- Cu₅Ni₂Ru (No. 12): MACE-MPA-0 (machine-learned potential) shear modulus (Hill average) 60.18 GPa, Young's modulus (Hill average) 160.3 GPa, Poisson's ratio (Hill average) 0.332, longitudinal speed of sound in a polycrystal 5.081 km/s, transverse speed of sound in a polycrystal 2.548 km/s, elastic Debye temperature 371.6 K
- Ir2PtCu (P4/mmm): r2SCAN+rVV10 energy of formation 0.17 eV per atom
- CoIrZn₂ (No. 123): TASK computed band gap 0.00 eV
- ferrocene (C₁₀H₁₀Fe) (No. 14), at 3 gigapascals: PET-OMAD-S+D3(BJ) (machine-learned potential) volume 7.4 Å³ per atom
- Co₃Nb (No. 139), at 1.5 gigapascals: PBEsol orbital moment of the most magnetic element 0.034 μB
- bismuth selenide bromide (BiSeBr) (No. 186): rev-vdW-DF2 elastic constant C33 25.09 GPa, elastic constant C44 9.58 GPa, Poisson's ratio (Hill average) 0.268
- MoSi₂V₂ (No. 127): HSE06 lowest optical phonon at the zone centre (negative if imaginary) 133.5 cm⁻¹
- CIn₄O₄ (No. 36): PBEsol mean electron mass 0.16 electron masses